MgCdZn4O6 [Cm, #8] / HSE06 / calculated band gap: 2.5 eV